rev-vdW-DF2 gives CH₂CHCHC(ads) on NiAl(110) with Al/Ni termination a shortest C–Ni bond length between adsorbate and surface of 1.91 Å, a shortest C–Al bond length between adsorbate and surface of 2.13 Å, a longest C-C bond length in the adsorbate of 1.45 Å and a r_max(C–H), adsorbate-internal bonds of 1.10 Å. rev-vdW-DF2 gives CN adsorbed on Ni(111) a shortest C–Ni bond length between adsorbate and surface of 1.86 Å, a shortest N–Ni bond length between adsorbate and surface of 2.00 Å and a length of the C–N bond in the adsorbed state of 1.25 Å. rev-vdW-DF2 gives CH₃C(CH₂)NC(CH₃)NCCH₂ on Ni-terminated δ-Ni₂Si(100), axes b < a < c a shortest C–Ni bond length between adsorbate and surface of 1.90 Å, a shortest N–Si bond length between adsorbate and surface of 1.86 Å, a shortest N–Ni bond length between adsorbate and surface of 1.95 Å, a longest C-C bond length in the adsorbate of 1.51 Å and a r_max(C–N), adsorbate-internal bonds of 1.43 Å. RPBE gives CO on bare NiSi(010), Miller indices referred to the Pnma cell with b as the short axis (0.89 intact molecules per nm²) (remark: the thin slab distorts; the surface is metastable, as it has a lower form) a shortest bond from adsorbate C to surface Ni of 1.81 Å.